DFT results

missing O atom near the interface of noncrystalline SiO2 with the β-Ga2O3(010) surface, 0.8 Å into the β-Ga2O3 from interface 1, at a site bonded to 2 Ga + 1 Si
functional: HSE06
remark: one site in one model; includes a wider rearrangement of the stack; this method missed its lab check
Fermi-level position of the +2/0 charge-state crossover above the β-Ga2O3 VBM: 3.01 eV
transition level below conduction band of β-Ga2O3 (+2/0): 1.18 eV
+2/0 CTL referenced to the VBM of amorphous SiO2: 3.54 eV
energy from the +2/0 transition level up to the amorphous SiO2 CBM: 3.93 eV